formula & symmetry & system & functional & remark & result & measured \\
\hline
Cd1 S2 Te2 Zn3 & R3m & - & v2-sregTM & doubtful: the gap is so narrow that the bands may be crossed or inverted & calculated smallest direct gap 0.107 eV & - \\
Zn2Ga2S5 & P-3m1 & - & LDA & - & calculated smallest direct gap 0.906 eV & - \\
S1 Sr2 Te1 & P4/mmm & - & WC & - & calculated smallest direct gap 1.849 eV & - \\
Cs1 Li2 S4 Sn2 Tl1 & Cm & - & PBE0 & doubtful: it relaxed to a cell whose proportions differ from the given one's by over 8% & calculated smallest direct gap 2.678 eV & - \\
zincblende MgS & - & - & rSCAN & - & calculated smallest direct gap 4.122 eV & - \\
S2 Se1 Sr4 Te1 & Pmmm & in the Ba4SeS2Te lattice & HSE06 & - & calculated smallest direct gap 3.158 eV & - \\
Ag1 Cl3 Na2 & Immm & ε_biax = -1% in the (001) plane & PBE0 & - & calculated smallest direct gap 5.297 eV; strain-induced change in total energy 0.681 meV/atom; average in-plane stress (tensile positive) -0.493 GPa & - \\
Ca2 F8 Sn1 & C2/m & [010], [001] shear strain component = +0.75% & DD-RSH-CAM & - & calculated smallest direct gap 11.41 eV & - \\
Ga1 N1 & R3m & - & HSE06 & - & calculated smallest direct gap 3.120 eV & Ga1 N1 (2H, P63mc): band gap 3.4 eV \\
Hf1 O5 Si1 Zn1 & C2/c & - & r2SCAN & - & calculated smallest direct gap 4.386 eV & - \\
Mg2 Pb1 Sn1 Te4 & P2/m & - & TASK & - & calculated smallest direct gap 0.789 eV & - \\
F6 Li1 Rb1 Ti1 & P312 & - & GW (G0W0 from PBEsol) & - & calculated smallest direct gap 9.611 eV & - \\
K2NaLiS2 & P-4m2 & - & r2SCAN & - & calculated smallest direct gap 3.477 eV & - \\
GeAs2Te4 & R-3m & -1.2% biaxial strain in the (0001) plane & r²SCAN+rVV10 & - & calculated smallest direct gap 0.377 eV & - \\
Al3 As4 In1 & P-43m & ε = +1.6% along [001], all other strain components zero & HSE06 & - & calculated smallest direct gap 2.088 eV & - \\
Br1 H2 La1 & R-3m & - & TASK & - & calculated smallest direct gap 3.876 eV & - \\
Al1 In1 O2 & I4mm & - & DD-r²SCANH & - & calculated smallest direct gap 4.455 eV & - \\
Ca4 Se3 Te1 & Pm-3m & - & HSE06 & - & calculated smallest direct gap 2.786 eV & - \\
Mg2 Se1 Te1 & I-42d & ε_biax = +2.4% in the (001) plane & HSE06 & - & calculated smallest direct gap 3.059 eV & - \\
chalcopyrite ZnSiP2 & I-42d & +1% biaxial strain in the (100) plane & HSE06 & - & calculated smallest direct gap 2.100 eV & unstrained ZnSiP2 (I-42d): smallest direct gap 2.96 eV (300 K, electroreflectance) \\
F6 Sr1 Th1 & R-3 & - & r2SCAN & - & calculated smallest direct gap 7.643 eV & - \\
GaNbO4 & C2/m & +1.5% biaxial strain in the (010) plane & r2SCAN & - & calculated smallest direct gap 4.318 eV & - \\
Mg2SnSiN4 & I-42m & -4.5% uniaxial strain along [100], other dimensions held & HSE06 & - & calculated smallest direct gap 3.523 eV & - \\
Be4 Se1 Te3 & P-4m2 & - & LDA (VWN) & - & calculated smallest direct gap 1.817 eV & - \\